Computed values

At the HLE16 level, Sr2AlTaO6 (I4/m, No. 87) shows a CBM effective mass of 1.17 mₑ.

At the HSE06 hybrid DFT level, Rb2SrOsO6 (Fm-3m, No. 225) shows a CBM effective mass of 0.84 mₑ.

At the r2SCAN meta-GGA level, Fr4AgBr3 (Cmmm, No. 65) shows a CBM effective mass of 0.52 mₑ.

At the TASK level, Sr4SeS3 (Cmmm, No. 65) (remark: doubtful) shows a CBM effective mass of 0.42 mₑ.